Calculated properties

[r²SCAN] Rh4Pb5 in Fmmm, r2SCAN structure, axes a < b < c: G/A (ballistic) across (111) = 0.247 ×10¹⁵ S/m²
[GGA-PBEsol] Ca-Ga compound Ca3Ga5 in No. 63, r2SCAN-relaxed structure, a < b < c: G/A (ballistic) across (111) = 0.312 ×10¹⁵ S/m²
[LAK] Heusler MgNi2In, cell and coordinates from the r²SCAN meta-GGA: G/A (ballistic) across (001) = 0.942 ×10¹⁵ S/m², G/A (ballistic) across (110) = 0.977 ×10¹⁵ S/m², G/A (ballistic) across (111) = 1.02 ×10¹⁵ S/m²
[r²SCAN] Li2AgGe in R-3m, r2SCAN structure: G/A (ballistic) across (0001) = 0.176 ×10¹⁵ S/m², G/A (ballistic) across (10-10) = 0.397 ×10¹⁵ S/m², G/A (ballistic) across (11-20) = 0.388 ×10¹⁵ S/m², G/A (ballistic) across (10-11) = 0.396 ×10¹⁵ S/m²
[HSE] ScAlGe in Cmcm, r2SCAN structure, axes a < c < b: G/A (ballistic) across (001) = 0.330 ×10¹⁵ S/m², G/A (ballistic) across (100) = 0.477 ×10¹⁵ S/m², G/A (ballistic) across (010) = 0.317 ×10¹⁵ S/m², G/A (ballistic) across (110) = 0.461 ×10¹⁵ S/m², G/A (ballistic) across (101) = 0.432 ×10¹⁵ S/m², G/A (ballistic) across (011) = 0.336 ×10¹⁵ S/m²
[LAK] hexagonal close-packed Tl, cell and coordinates from the r²SCAN meta-GGA: G/A (ballistic) across (0001) = 0.785 ×10¹⁵ S/m², G/A (ballistic) across (10-10) = 0.593 ×10¹⁵ S/m², G/A (ballistic) across (11-20) = 0.562 ×10¹⁵ S/m², G/A (ballistic) across (10-11) = 0.648 ×10¹⁵ S/m²
[TASK] ThCr2Si2-type ScCo2Si2 (remark: not checked against measurements): G/A (ballistic) across (001) = 0.626 ×10¹⁵ S/m², G/A (ballistic) across (100) = 0.460 ×10¹⁵ S/m², G/A (ballistic) across (110) = 0.448 ×10¹⁵ S/m², G/A (ballistic) across (101) = 0.483 ×10¹⁵ S/m², G/A (ballistic) across (111) = 0.471 ×10¹⁵ S/m², average Sharvin conductance per unit area over all plane orientations = 0.520 ×10¹⁵ S/m²
[LAK] Ni-Sn compound Ni3Sn in No. 59, a < b setting (remark: not checked against measurements): G/A (ballistic) across (001) = 0.747 ×10¹⁵ S/m², G/A (ballistic) across (100) = 0.761 ×10¹⁵ S/m², G/A (ballistic) across (010) = 0.669 ×10¹⁵ S/m², G/A (ballistic) across (110) = 0.753 ×10¹⁵ S/m², G/A (ballistic) across (101) = 0.800 ×10¹⁵ S/m², G/A (ballistic) across (011) = 0.695 ×10¹⁵ S/m²
[HSE] La2Zn5Sn in Cmcm, r2SCAN structure, axes a < c < b: G/A (ballistic) across (111) = 0.325 ×10¹⁵ S/m²
[GGA-PBEsol] WC-type NbN in No. 187, cell and coordinates from the r²SCAN meta-GGA: G/A (ballistic) across (0001) = 0.0985 ×10¹⁵ S/m², G/A (ballistic) across (10-10) = 0.132 ×10¹⁵ S/m², G/A (ballistic) across (11-20) = 0.132 ×10¹⁵ S/m², G/A (ballistic) across (10-11) = 0.123 ×10¹⁵ S/m²
[HSE] alpha-MgPd3, cell and coordinates from the r²SCAN meta-GGA: G/A (ballistic) across (001) = 0.386 ×10¹⁵ S/m², G/A (ballistic) across (100) = 0.584 ×10¹⁵ S/m², G/A (ballistic) across (110) = 0.589 ×10¹⁵ S/m², G/A (ballistic) across (101) = 0.579 ×10¹⁵ S/m², G/A (ballistic) across (111) = 0.584 ×10¹⁵ S/m²
[HSE] yttrium aluminum silicide YAl2Si2 in No. 164, cell and coordinates from the r²SCAN meta-GGA: G/A (ballistic) across (0001) = 0.144 ×10¹⁵ S/m², G/A (ballistic) across (10-10) = 0.520 ×10¹⁵ S/m², G/A (ballistic) across (11-20) = 0.524 ×10¹⁵ S/m², G/A (ballistic) across (10-11) = 0.463 ×10¹⁵ S/m²
[RPBE] Lu-Cd compound LuCd2 in No. 191 (remark: not checked against measurements; the lattice has imaginary phonons at 295 K in one or more functionals): G/A (ballistic) across (0001) = 0.786 ×10¹⁵ S/m², G/A (ballistic) across (10-10) = 0.584 ×10¹⁵ S/m², G/A (ballistic) across (11-20) = 0.602 ×10¹⁵ S/m², G/A (ballistic) across (10-11) = 0.770 ×10¹⁵ S/m², average Sharvin conductance per unit area over all plane orientations = 0.693 ×10¹⁵ S/m²
[HSE] Lu-Ni-In compound Lu5Ni2In4 in No. 55, r2SCAN-relaxed structure, c < a < b: G/A (ballistic) across (111) = 0.470 ×10¹⁵ S/m²
[HSE] CaCd2 in Imma, r2SCAN structure, axes a < b < c: G/A (ballistic) across (001) = 0.513 ×10¹⁵ S/m², G/A (ballistic) across (100) = 0.489 ×10¹⁵ S/m², G/A (ballistic) across (010) = 0.534 ×10¹⁵ S/m², G/A (ballistic) across (110) = 0.511 ×10¹⁵ S/m², G/A (ballistic) across (101) = 0.511 ×10¹⁵ S/m², G/A (ballistic) across (011) = 0.534 ×10¹⁵ S/m²
[HSE] B2 AuZn in No. 221 (remark: not checked against measurements; the lattice has imaginary phonons at 295 K in one or more functionals): G/A (ballistic) across (001) = 0.904 ×10¹⁵ S/m², G/A (ballistic) across (110) = 0.888 ×10¹⁵ S/m², G/A (ballistic) across (111) = 0.928 ×10¹⁵ S/m², average Sharvin conductance per unit area over all plane orientations = 0.902 ×10¹⁵ S/m²